Calculated properties

We ran HSE06 on a (100) slab of Sc-Ru-Pt-Sn compound ScRuPtSn (I-4m2) (film thickness 4.3 Å) (remark: doubtful: it includes the strain energy of another functional's geometry) and found that its E_surf is 1.55 J m⁻².